Q: What does HSE06 give for Mg₂GeO₄ in No. 36?
A: The calculated band gap is 5.29 eV.
As measured, Mg2GeO4 (spinel, Fd-3m) has an optical gap of 5.1 eV (film, spectroscopic ellipsometry).

Q: What does DD-RSH-CAM give for zinc-blende BeSe (+0.8% biaxial strain parallel to (110))?
A: The calculated band gap is 3.89 eV.
Experiment gives unstrained BeSe (F-43m) a band gap of 4.0 eV.